Task: estimate the r2SCAN+rVV10//rev-vdW-DF2 result for solid Ti2(iPr-amd)2Cl6 (2 formula units per primitive cell of the P21/c molecular crystal) (remark: the same calculation in rev-vdW-DF2 missed its lab check on differences between like compounds; melting and decomposition are ignored).
Answer: log10 of the vapor pressure in Pa (25 °C) -3.6, log10 of the vapor pressure in Pa (75 °C) -0.6, log10 of the vapor pressure in Pa (125 °C) 1.7, log10 of the vapor pressure in Pa (175 °C) 3.5 and sublimation temperature at a vapor pressure of 1 Torr 409 K

Task: estimate the r2SCAN+rVV10 result for a (10-10) slab in vacuum with 6 cation layers cleaved from bulk wurtzite ZnO (space group P6_3mc) ((2×1) slab cell, clean, 1 In-for-Zn and 1 N-for-O substitutions per 34 Å² surface unit cell, dopants in the subsurface cation layer (second from the surface)) (remark: not checked against measurements).
Answer: solution energy (taking up bixbyite In2O3 and NH3 and giving off wurtzite ZnO and H2O) 2.089 eV per In and change on doping in the vacuum-level step (face near the dopants minus far face) 0.00 eV